gas-phase reaction Ba(Me-amd)2 + H2O → Ba(OH)(Me-amd) + HMe-amd, Me-amd: N,N'-dimethylacetamidinato by PBE0-D3(BJ) (remark: not checked against measurements) -> entropy of reaction, ΔS<sub>rxn</sub> (T = 298 K, P = 1 bar) 41 J/(mol K)
wurtzite aluminum nitride in #186, germanium-on-aluminum substitution paired with a zinc-on-aluminum substitution, charge -1, spin 1/2, about C1 symmetry, nucleus: Ge with 4 N at 1.90 to 2.00 Å, part of the defect and with the most spin by r2SCAN on HSE06 geometries (remark: this charge is never the stable one) -> ⁷³Ge quadrupolar coupling constant 39.4 MHz, Voronoi atomic spin population ρ 0.273 electrons
gaseous PtF6, name: platinum hexafluoride by G0W0@ωB97X-D3(BJ)//ωB97X-D3(BJ) (remark: not checked against measurements) -> binding energy of occupied level 7, counted from the highest, with levels of like energy grouped 16.0 eV, binding energy of occupied level 8, counted from the highest, with levels of like energy grouped 16.4 eV, binding energy of occupied level 9, counted from the highest, with levels of like energy grouped 17.1 eV, binding energy of occupied level 10, counted from the highest, with levels of like energy grouped 17.4 eV, binding energy of occupied level 11, counted from the highest, with levels of like energy grouped 18.9 eV, binding energy of occupied level 12, counted from the highest, with levels of like energy grouped 19.2 eV
pristine Ni(111), ordered monolayer of the amine C12H27N (R-NH2 → RNH2*, R = dodecyl), grafting density 3.85 molecules/nm², 1 per simulation cell by rev-vdW-DF2 (remark: not checked against measurements) -> energy of reaction per attached molecule starting from the unfunctionalised substrate and the gas (negative if downhill) -1.76 eV, reaction energy per unit area relative to the uncoated surface and gas-phase molecules (negative = favorable) -6.8 eV/nm², work function of the surface without the monolayer 5.37 eV
wurtzite GaN in P63mc, Sc on Ga's site next to interstitial N, charge 0, spin 1/2, about C1 symmetry, nucleus: Ga with 4 N at 1.84 to 1.93 Å, 1.84 Å from the atom with the most spin by hybrid DFT (HSE06) -> C<sub>Q</sub>(⁶⁹Ga) 11.2 MHz, quadrupolar asymmetry parameter η<sub>Q</sub> 0.65, Voronoi atomic spin population ρ 0.000 electrons, site-projected net spin of s character (PAW sphere) -0.004 electrons, p-orbital spin population in the atom's PAW sphere -0.010 electrons, N<sub>d</sub>↑ − N<sub>d</sub>↓ in the atom's PAW sphere 0.008 electrons
gaseous Rh(CH3)2F4 by ωB97M-V//ωB97X-D3(BJ) -> ground-state spin degeneracy 2S+1 2
a-InGaZnO (In:Ga:Zn = 3:1:2), metal atom (of those within 4 Å) whose 1s level changes most at an O vacancy (charge +2) by LAK on r2SCAN geometries (remark: such values missed their lab check; a learned potential made the glass; some sites include a lasting rearrangement of the glass) -> site-averaged magnitude of the ⁶⁷Zn NMR quadrupolar coupling C_Q (12 such Zn sites) 34.7 MHz, min abs(C_Q) of ⁶⁷Zn over 12 sites where the atom is Zn 14.4 MHz, unsigned ⁶⁷Zn QCC (C_Q), max. over 12 Zn sites 55.3 MHz, 1σ spread in the magnitude of C_Q(⁶⁷Zn) across 12 Zn sites 15.1 MHz, mean ⁶⁷Zn abs(C_Q), 6 sites bonded to 4 O 25.8 MHz
a-InGaZnO (In:Ga:Zn = 1:1:4), O atom (bonded to 2 In and 2 Zn; 2.34 Å from the defect) at interstitial H (charge -1; as H on metal; nearest metals In at 1.8 Å, In at 2.1 Å, Zn at 2.2 Å, Zn at 2.4 Å and Zn at 3.2 Å) by DFT (r2SCAN) (remark: such values missed their lab check; a learned potential made the glass; usually not the lowest form at this charge; the sign means little, as η is near 1) -> ¹⁷O NMR quadrupolar coupling parameter C_Q 2.14 MHz, η<sub>Q</sub> 0.98
HfZrO4 in Pc, La on Zr's site next to interstitial H, polar orthorhombic phase, Hf and Zr in alternate (001) planes, charge +1, spin 1/2, about C1 symmetry, nucleus: Hf with 7 O at 2.02 to 2.34 Å, 2.08 Å from the atom with the most spin by hybrid DFT (HSE06) (remark: a lower, rearranged state exists; the isotropic part lacks core polarization) -> hafnium-177 hyperfine interaction tensor eigenvalue closest to zero -23.1 MHz, ¹⁷⁷Hf A-tensor eigenvalue of intermediate magnitude -24.0 MHz, ¹⁷⁷Hf HFC principal value A<sub>ii</sub> (greatest in magnitude) -26.5 MHz
sapphire (aluminum oxide), carbon-on-oxygen substitution paired with a hafnium-on-aluminum substitution, ground-state configuration in each charge state by hybrid DFT (HSE06) (remark: not checked against measurements) -> relaxation volume (charge state +1, electron reservoir at the VBM) 15.0 Å^3, ΔV<sub>rel</sub> (q = +1, E<sub>F</sub> = E<sub>C</sub>) 23.2 Å^3, strain derivative of the defect formation energy, dE_f/dε, for biaxial tension in the (001) plane, q = +1, E<sub>F</sub> at the VBM -370 meV/%, minimum ∂E<sub>form</sub>/∂ε over orientations, uniaxial tension along [100] with lateral relaxation, charge state +1, Fermi level at E<sub>v</sub> -145 meV/%, maximum strain derivative of the defect formation energy over orientations, uniaxial tension along [100], charge state +1, Fermi level at the VBM -116 meV/%
H/Si(001)-(2×1) (fully covered apart from the reacting sites), band of the bend of SiH bonded to three Si (2 modes per cell) at the reacting site after the step H2O(g) → OH* + H* (at the two atoms of one dimer (bare Si and bare Ge)), 2.4 nm² supercell by DFT (PBEsol) (remark: the product may have lower forms) -> intensity-weighted ⟨ν̃_harm⟩ 586 1/cm
reaction AlH2(EtCp)* → AlH(EtCp)* + H* on Al-terminated NiAl(100) by rev-vdW-DF2 (remark: this method missed its lab check) -> E<sub>TS</sub> relative to the gas-phase reactant -2.83 eV
dissociation of adsorbed CF<sub>2</sub> into adsorbed CF and F on Ir(100) by harmonic transition-state theory on r2SCAN+rVV10//rev-vdW-DF2 (remark: the same calculation in rev-vdW-DF2 missed its lab check on barriers) -> log10(k<sub>1</sub>/s⁻¹), forward step, T = 200 °C 8.6, log10(k<sub>1</sub>/s⁻¹), forward step, T = 300 °C 9.4, log10(k<sub>1</sub>/s⁻¹), forward step, T = 400 °C 9.9, log10 of the reverse rate coefficient in s⁻¹ per surface site at 300 °C, for unit coverages of the reacting species 2.1
amorphous In-Ga-Zn oxide (In:Ga:Zn = 3:2:1), In atom (bonded to 6 O; 3.54 Å from the defect) at an O vacancy holding one H (charge -1; as H on metal; the missing O was bonded to 1 In, 1 Ga and 2 Zn; nearest metals Ga at 1.8 Å, Zn at 1.8 Å, In at 2.4 Å, Zn at 2.4 Å and Ga at 2.6 Å) by LAK on r2SCAN geometries (remark: such values missed their lab check, which had only other elements; a learned potential made the glass; it may ionize in a larger cell; metals trap two of the electrons, and in HSE06 such forms are almost never as stable as charge +1) -> C_Q (e²qQ/h) of ¹¹⁵In 110 MHz
monoclinic zirconium dioxide in #14, tantalum-on-zirconium substitution paired with an oxygen-site vacancy, charge 0, spin 1/2, on the O site with 4 Zr at a mean 2.21 Å, about C1 symmetry, nucleus: Zr with 7 O at 2.04 to 2.27 Å, 3.58 Å from the atom with the most spin by PBEsol on HSE06 geometries (remark: hardly checked against measurements for such a metal; the isotropic part lacks core polarization) -> Zr-91 spin-dipolar hyperfine constant A<sub>dip</sub> (A∥ = A<sub>iso</sub> + 2A_dip) 0.44 MHz
indium gallium oxide (amorphous, 1 In per 1 Ga), O atom (bonded to 3 In; 2.47 Å from the defect) at interstitial H (charge -1; as H on metal; nearest metals In at 1.8 Å, In at 2.2 Å, In at 2.5 Å, Ga at 3.0 Å and Ga at 3.2 Å) by DFT (r2SCAN) (remark: not checked against measurements; a learned potential made the glass; usually not the lowest form at this charge; without the cell's charged background, about 0.2 eV higher per unit of positive charge; with the core hole its sign may differ) -> initial-state O 1s core-level binding energy shift relative to the O average in the defect-free film -0.81 eV, initial-state chemical shift of the O 1s XPS binding energy from the same atom's defect-free value -0.54 eV
H-covered 4H-SiC(0001) with one adatom bound to each topmost Si, etch step (*C)3Si• + CH3F(g) → (*C)3SiF + CH3(g) (the dangling bond taking F from CH3F), 0.98 nm² supercell by r2SCAN+rVV10 (remark: not checked against measurements; on the hexagonally stacked one of this polytype's two terraces) -> pre-reaction adsorption energy (negative = favorable) -0.13 eV, ΔE<sub>rxn</sub> with reactants and products at infinite separation -1.87 eV, reaction energy from separated reactants to adsorbed products -1.97 eV, E<sub>des</sub> of the gaseous product 0.10 eV
MgZnO2 in Pmc21, Si on Zn's site, an ordered alloy by DFT (r2SCAN) -> silicon Bader net charge at a total defect charge of +2 3.30 e
antiferrodistortive STO, titanium-site vacancy, μ<sub>tot</sub>(q = -3) = 1 μB, μ<sub>tot</sub>(q = -4) = 0 μB by hybrid DFT (HSE06) (remark: one charge is never the lowest (negative U); depends on the cell's size; may include a distortion of the host itself; such values missed their lab check) -> 1D effective phonon energy ħΩ, charge -3, -3/-4 CCD 30 meV, reorganization energy in charge state -4, from the optimized geometry of charge state -3 1.77 eV, Huang–Rhys factor S for relaxation in charge state -4 from the geometry of charge state -3 49, 1D effective phonon energy ħΩ, charge -4, -3/-4 CCD 32 meV, emission FWHM at 0 K for electron capture in charge state -3 0.65 eV
(101) surface of α-cristobalite SiO<sub>2</sub> with 4.9 Q³ silanols/nm², loss peak (mostly the O-H stretch of weakly hydrogen-bonded OH bonded to Si; the lower in wavenumber of 2 such) in the infrared difference spectrum (after less before, reacting groups only, field normal to the surface, 20 cm-1 line width) of the step O-H* + Hf(OEt)4 → O-Hf(OEt)3* + EtOH, 1.6 nm² supercell by r2SCAN+rVV10 (remark: such values missed their lab check in r2SCAN+rVV10; the product may have lower forms) -> ω<sub>harm</sub> 3699 1/cm
boron nitride in #194, decohesion between adjacent (10-10) planes, layered hexagonal structure, cut between atomic planes 1.44 Å apart, with B and N outermost on both sides, reconstructed in a cell of 2.50 × 13.05 Å by r2SCAN+rVV10 (remark: not checked against measurements; the clean faces are a reconstruction, which may need heat to form; may depend on the slab's thickness; the slab may have begun to change phase, so it may depend on the thickness) -> relaxed work of separation (both faces together, for the lowest structure found in r2SCAN+rVV10) 3.65 J/m²
dissociation of adsorbed Ta(CH<sub>3</sub>)<sub>3</sub>Cl<sub>2</sub> into Ta(CH<sub>3</sub>)<sub>3</sub>Cl* and Cl* on Si-terminated TaSi<sub>2</sub>(10-12) bearing 3.9 N(CH<sub>3</sub>)<sub>2</sub> per nm², 1.53 nm² surface supercell by r2SCAN+rVV10//rev-vdW-DF2 (remark: the same calculation in rev-vdW-DF2 missed its lab check on clean surfaces' barriers) -> forward barrier E<sub>a</sub>,fwd, referenced to the adsorbed reactant 1.31 eV, E<sub>TS</sub> relative to the gas-phase reactant 0.75 eV
indium gallium oxide (amorphous, 2 In per 1 Ga), O atom (bonded to 2 In and 1 Ga; 3.71 Å from the defect) at interstitial H (charge +1; as a hydroxyl; nearest metals In at 2.6 Å, Ga at 2.6 Å, In at 2.7 Å, In at 2.8 Å and In at 3.5 Å) by LAK on r2SCAN geometries (remark: such values missed their lab check; a learned potential made the glass) -> ¹⁷O NMR quadrupolar coupling parameter C_Q 5.37 MHz
erbium-doped HfO<sub>2</sub>, antipolar orthorhombic phase (Pbca), 6.25% of cation sites doped, 1.56% of oxygen sites vacant as compensation, epitaxial constraint: polar phase (111), biaxial strain 0%, orientation of lowest energy for this phase, 1 SQS, Hf<sub>30</sub>Er<sub>2</sub>O<sub>63</sub> by DFT (PBEsol) (remark: not checked against measurements) -> shortest lattice parameter of the pseudocubic cell 5.035 Å, length of the middle pseudocubic axis 5.067 Å, largest pseudocubic lattice parameter 5.223 Å
(0001)-oriented β-Si<sub>3</sub>N<sub>4</sub> with 6.0 NH<sub>2</sub> and 6.0 NH surface species per nm², band of the umbrella of CH3 bonded to C (mixed with the wag of CH2 bonded to C and N; one mode per cell) at the reacting site after the step N-Hf(NH2)(NEtMe)2* + NH3 → N-Hf(NH2)2(NEtMe)* + HNEtMe (earlier: Hf(NEtMe)4 binds at N-H and loses NEtMe as HNEtMe, then NH3 replaces the grafted group's NEtMe with NH2, releasing HNEtMe), 1.5 nm² supercell by rev-vdW-DF2 (remark: not checked against measurements; the product may have lower forms) -> per-cell infrared absorption intensity for light polarized normal to the surface 0.2 km/mol
GaCl<sub>2</sub>⁻ formation by dissociative electron attachment to gas-phase GaCl<sub>2</sub>(hmds), with neutral hmds as co-fragment, hmds: bis(trimethylsilyl)amido by ωB97M-V//ωB97X-D3(BJ) (remark: not checked against measurements) -> E<sub>th</sub> (thermochemical, 0 K) 0.83 eV
the reaction RuCl4* → RuCl3* + Cl* on Al/Ru-terminated RuAl(110) by rev-vdW-DF2 (remark: it probably has a faster way to split) -> r(Ru···Cl) of the scissile bond in the transition structure 3.01 Å, rigid-slab imaginary frequency at the first-order saddle point, given as a positive number 104 1/cm, net atomic Bader charges summed over the adsorbate in the transition state -1.74 e, change in forward activation energy on including zero-point energy -0.02 eV
PZT 50/50 in #160, rhenium-on-zirconium substitution by G0W0 from r2SCAN + r2SCAN relaxation energies (remark: spin-orbit coupling matters here, and is left out; less sure for a partly filled d or f shell; a charge may not be stable; the host's gap is unsure; not converged with the cell's size; not checked against measurements) -> triple donor level (2+/3+) above E<sub>v</sub> 2.02 eV, triple acceptor level (3−/2−) above E<sub>v</sub> 3.51 eV
amorphous In-Zn oxide (In:Zn = 1:2), O atom (neighbours Zn at 1.95 Å (which has 4 O), Zn at 2.00 Å (4 O), In at 2.06 Å (6 O), In at 2.31 Å (5 O)), defect-free, quenched sample 1, 1 eV broadening, energy scale calibrated to ZnO's measured peak by r2SCAN with half a core hole (remark: not checked against measurements; a learned potential made the glass) -> O K-edge absorption cross section at the 1st of 2 peaks 0.77 Mb, O K-edge absorption cross section at the 2nd of 2 peaks 1.19 Mb
tantalum phosphide in #109, isolated [110] nanowire with a diameter of 1.57 nm, made, 58 atoms per unit cell, composition Ta<sub>29</sub>P<sub>29</sub> by RPBE on rescaled r2SCAN geometries (remark: partly reconstructed from the ideal cut) -> N(E<sub>F</sub>) 0.464 states/(eV atom)
N vacancy near the Si<sub>3</sub>N<sub>4</sub>/Al<sub>0.25</sub>Ga<sub>0.75</sub>N interface, polar faces of Al<sub>0.25</sub>Ga<sub>0.75</sub>N, 0.8 Å into the Al0.25Ga0.75N from interface 2, the N face, (000-1), of Al0.25Ga0.75N against Si3N4, total charge +2, reaction: H in the N vacancy → the vacancy + H on a nearby anion by hybrid DFT (HSE06) (remark: one path at one site in one model; not checked against measurements) -> E<sub>TS</sub> − E<sub>IS</sub> 1.90 eV, barrier height for the reverse reaction 3.44 eV, reaction energy (negative = exothermic) -1.54 eV
cubic lanthana, interstitial argon atom by DFT (r2SCAN) (remark: the guest may have taken a host atom's site) -> shortest Ar–O bond length, q = +2 2.74 Å